Within r2SCAN+rVV10, a polar o-phase (Pca21) HfO₂ (001) film with 6 layers of metal ions and vacuum on both sides (1 by 2 cell, polar axis c, positive face gains 3 F⁻ and negative face has as many O swapped out for F per 52 Å² cell) (remark: not checked against measurements; it may have no barrier to the lower form; only metastable; the k-mesh can miss a band edge) is found to have an ionisation energy of the positively polarised face of 7.60 eV, an IP (P⁻ surface) of 8.20 eV, an E_vac − E_CBM at the positive polar face of 2.84 eV, a P− surface electron affinity of 3.43 eV and a calculated VBM–CBM gap (counting any surface states) of 4.77 eV.
Within one-shot HSE06 on r2SCAN+rVV10 orbitals and geometries, a free-standing (001) slab of tetragonal (P42/nmc) Hf₀.₅Zr₀.₅O₂ with 2 cation layers (Miller indices referred to a 3.6 × 3.6 × 5.2 Å cell, alternating Hf and Zr planes, 2 H₂O adsorbed per 26 Å² cell on each surface) (remark: not checked against measurements; the film left that phase as it relaxed, and what it became depends on the search; sensitive to the arrangement of H; the k-mesh can miss a band edge) is found to have an ionisation potential averaged over the two faces of 6.49 eV, an E_vac − E_CBM averaged over both faces of 0.57 eV and a calculated VBM–CBM gap (counting any surface states) of 5.91 eV.
Within one-shot HSE06 on r2SCAN+rVV10 orbitals and geometries, an M-phase (P21/c) ZrO₂ (010) film with 6 layers of metal ions and vacuum on both sides (uncovered surfaces) (remark: not checked against measurements; the k-mesh can miss a band edge) is found to have an ionisation potential averaged over the two faces of 8.91 eV, an E_vac − E_CBM averaged over both faces of 3.69 eV and a calculated VBM–CBM gap (counting any surface states) of 5.22 eV.